Simulation summary

SnIn7Ca in P3m1
functional: r2SCAN, for the best-conducting or the mean polarisation
E_pl of the lowest plasmon mode (best-conducting or average polarization): 11.51 eV

Sn3CuMg5 in P3m1
functional: r2SCAN meta-GGA
atomic volume: 24.4 Å³/atom